Simulation summary

crystal	system	functional	remark	DOS within ~0.4 eV of EF [states/eV per atom]
rhombohedral nickel carbide	substitutional Ta impurity at the Ni site, Ta doping level: 16.7%	r2SCAN+SOC	doubtful: the average over energy may be far from the value at the Fermi level itself, and can even change the other way	0.539